Task: estimate the MACE-MPA-0 (machine-learned potential) result for BaGa₄Sr (#216).
Answer: polycrystalline shear modulus in the Voigt-Reuss-Hill approximation 23.52 GPa, isotropic Young's modulus in the Voigt–Reuss–Hill (VRH) scheme 57.34 GPa, elastic stiffness constant C11 69.33 GPa, elastic stiffness constant C12 16.29 GPa, elastic stiffness constant C44 21.72 GPa and ν_VRH 0.219

Q: What does DFT-PBEsol give for AlAsGa₂N₂ (#8) (keeping the Ga₂AlN₂P lattice)?
A: The nearest-neighbor distance averaged over all atoms is 1.992 angstrom and the ⟨d_NN⟩ (As site, 4-fold coordination) is 2.357 angstrom.